First-principles data

Calculations on a 2D sheet of CuTeSeCl (space group P2₁/c, no. 14) (3 layers) with HSE06+D3 yield a theoretical smallest direct gap of 2.045 eV.